DFT-PBEsol gives hexagonal ZrO(11-20) surface a surface energy of 1.74 J/m2.